Calculated properties

r2SCAN meta-GGA run on Dy2LiRbO4 [Cmcm, orthorhombic] (remark: 4f levels left out) finished: energy above the ground-state hull = 0.0 meV per atom, D_calc = 6.88 g/cm^3
r2SCAN meta-GGA run on Mn6YAs4 [P-6m2, hexagonal] finished: Y-site Vzz = -2.30 ×10²¹ V/m², asymmetry parameter of the electric field gradient at Y = 0.19
r2SCAN meta-GGA run on AlCuPt2 [P4/mmm, tetragonal] finished: second-order elastic constant C11 = 327 GPa, second-order elastic constant C12 = 155 GPa, second-order elastic constant C13 = 181 GPa, second-order elastic constant C33 = 276 GPa, second-order elastic constant C44 = 110 GPa, second-order elastic constant C66 = 125 GPa
r²SCAN+U+rVV10 run on InMnTlBr6 [P-31c, trigonal] finished: average volume per atom = 33 A^3/atom
r2SCAN meta-GGA run on Ta2Ni9Al [P4/mmm] finished: ħω_p = 2.16 eV, square root of the mean-square Fermi velocity = 1.81 ×10⁵ m/s, bulk resistivity × electron mean free path = 22.2 ×10⁻¹⁶ Ω m², ħω_p,min = 1.54 eV, largest principal value of ωp = 2.41 eV, electrical resistivity times electron mean free path (ρ·λ) for transport along the best axis = 17.6 ×10⁻¹⁶ Ω m²
r2SCAN meta-GGA run on Au5Sr7 [C2/m, monoclinic] finished: product of resistivity and electron mean free path along the least favourable axis = 40.8 ×10⁻¹⁶ Ω m²
r2SCAN meta-GGA run on Sc4IrCu3 [P4/mmm] finished: N(EF) with SOC = 0.61 per eV per atom, cohesive energy per atom with spin-orbit coupling (SOC) = 4.76 eV per atom
r2SCAN meta-GGA run on K3HoP2O8 [P21/m, monoclinic] finished: E_f = -2.8 eV per atom
r2SCAN meta-GGA run on TbTiGe [P4/nmm] finished: E_f = -0.8 eV per atom
r2SCAN meta-GGA run on ZrTiO4 [C2/m] finished: Zr-site Vzz = 2.31 ×10²¹ V/m², asymmetry parameter of the electric field gradient at Zr = 0.38, abs(CQ) for Zr = 9.83 MHz, highest Zr NQR frequency = 2.87 MHz, Ti-site Vzz = -1.82 ×10²¹ V/m², asymmetry parameter of the electric field gradient at Ti = 0.56
r2SCAN meta-GGA run on Sc3MgAg4 [P4/mmm] finished: Re εr at 633 nm wavelength = -3.4, imaginary part of the relative permittivity at 633 nm = 9.8
r2SCAN meta-GGA run on Sn2Pt3PdLa2 [P3m1, trigonal] finished: calculated Eg^SOC = 0.00 eV
r2SCAN meta-GGA run on AlZn7 [P-6m2, hexagonal] finished: absorption cross section per unit volume of a small sphere in water from 400 to 700 nm = 4.0 μm²/μm³, absorption cross section per unit volume of a small sphere in water from 700 to 1350 nm = 2.6 μm²/μm³
r²SCAN+rVV10 run on AlGaZnTe2Se2 [C2, monoclinic] finished: a-axis hole effective mass = 0.17 m0, hole effective mass along the b axis = 1.1 m0, hole effective mass perpendicular to the ab plane = 16 m0
r²SCAN+rVV10 run on RaP2F12 [P1, triclinic] finished: average Bader volume per Ra atom = 26.7 Å^3, average Bader volume per P atom = 2.2 Å^3, average Bader volume per F atom = 13.8 Å^3
r2SCAN meta-GGA run on TaMo2Cr [P4mm] finished: mean Bader charge on tantalum atoms = 0.48 e, mean Bader charge on molybdenum atoms = -0.22 e, mean Bader charge on chromium atoms = -0.04 e
r²SCAN+rVV10 run on Na2Bi2PaSe6 [C2/m] finished: selenium 4p occupation number per atom = 4.6, selenium 4p band centre (filled states only, valence band top at zero) = -3.11 eV
r²SCAN+rVV10 run on C6H18Cl2N2O2 [P-1] finished: carbon 2p occupation number per atom = 2.9, carbon 2p band centre (filled states only, valence band top at zero) = -5.16 eV, hydrogen 1s occupation number per atom = 0.6, hydrogen 1s band centre (filled states only, valence band top at zero) = -5.49 eV, oxygen 2p occupation number per atom = 4.8, oxygen 2p band centre (filled states only, valence band top at zero) = -3.55 eV
r²SCAN+rVV10 run on CaLaTe2 [P4/mmm] finished: E_f = -1.8 eV per atom
r²SCAN + spin-orbit coupling run on La6Ge3Se14 [P3] finished: magnitude of the valence-band spin splitting = 4 meV, conduction band spin-splitting energy = 6 meV
r²SCAN+rVV10 run on ZnHg2Te3 [Cc, monoclinic] finished: hole effective mass mh* at 4° from the (100) normal = 0.39 m0, effective hole mass at right angles to that direction = 0.58 m0
r2SCAN meta-GGA run on IrMo2Ti8 [C2/m, monoclinic] finished: mean Bader charge on titanium atoms = 0.82 e, mean Bader charge on molybdenum atoms = -1.72 e, mean Bader charge on iridium atoms = -3.11 e
r2SCAN meta-GGA run on Al3Pt2NiZrHf2 [Amm2, orthorhombic] finished: average volume per atom = 17 A^3/atom
r²SCAN+U run on BaFe(AsO4)2 [C2/m] finished: average Bader volume per Ba atom = 25.0 Å^3, average Bader volume per Fe atom = 6.8 Å^3, average Bader volume per As atom = 7.9 Å^3, average Bader volume per O atom = 15.1 Å^3
r2SCAN meta-GGA run on Pt3Sm2Ge5 [Ibam, orthorhombic] finished: average Bader volume per Sm atom = 18.6 Å^3, average Bader volume per Pt atom = 22.7 Å^3, average Bader volume per Ge atom = 16.7 Å^3
r²SCAN+rVV10 shifted to the HSE06 gap run on Bi2Ba6PN [P21/c, monoclinic] finished: long-wavelength refractive index = 2.91, high-frequency relative permittivity = 8.48, n at 589 nm = 3.89, birefringence in the long-wavelength limit = 0.056, birefringence Δn at 589 nm = 0.213, direct absorption onset at α = 1 μm⁻¹ = 1.53 eV
r2SCAN meta-GGA run on Ga5Ir3 [P-4n2, tetragonal] finished: dNN(Ir–Ga) = 2.43 Å
r2SCAN meta-GGA run on GaPtIrMg [F-43m, cubic] finished: density of states at the Fermi level = 0.38 per eV per atom
r2SCAN meta-GGA run on BiPd9Nb2 [P4/mmm, tetragonal] finished: density of states at the Fermi level = 0.57 per eV per atom
r2SCAN meta-GGA run on Gd6Mg23C [Fm-3m] finished: dNN(Gd–C) = 2.55 Å, NN Mg–Mg separation = 2.91 Å
r2SCAN meta-GGA run on Al4CuPt3Sr2 [P-4m2, tetragonal] finished: N(EF) with SOC = 0.48 per eV per atom
r2SCAN meta-GGA run on Al4AuCu [P4/mmm, tetragonal] finished: copper 3d occupation number per atom = 9.7, mean energy of the filled copper 3d states measured from the Fermi level = -4.29 eV, gold 5d occupation number per atom = 9.5, mean energy of the filled gold 5d states measured from the Fermi level = -6.28 eV, aluminum 3p occupation number per atom = 2.2, mean energy of the filled aluminum 3p states measured from the Fermi level = -3.67 eV